Calculated properties

At the transition-state theory on r²SCAN+rVV10 (no better than guessing on published processes) level, the initial uptake of tricarbonyl(trimethylenemethane)ruthenium with no inhibitor on bare Co(0001) versus amorphous SiO2 with 4.1 OH per nm² (precursor at 10 Pa) (remark: this method missed its lab check on sticking probabilities; first steps on ideal surfaces, not a film's selectivity; one patch of a glass that a learned potential made; the limits are for a further step that takes 1 s or no time; the reference surface relaxed to a lower form; the slab has a lower form; this approach missed its lab check on selectivity; uptake on Co(0001) may be too high) shows a log10 uptake-rate ratio, Co(0001) over SiO₂, at 250 °C (lower bound) of 7.3, a log10 uptake-rate ratio, Co(0001) over SiO₂, at 350 °C (lower bound) of 7.0, an upper limit of the common logarithm of the uptake rate on Co(0001) divided by that on SiO₂, 250 °C of 8.8 and an upper limit of the common logarithm of the uptake rate on Co(0001) divided by that on SiO₂, 350 °C of 10.3.